Simulation summary

Q: What does PBEsol at r2SCAN's lattice give for N on O's site next to Ta on Zr's site in monoclinic ZrO2 (P21/c) (charge -1, at a 4-fold site of O, C1 symmetry)?
A: The N–Ta bond length at the defect is 2.061 Å.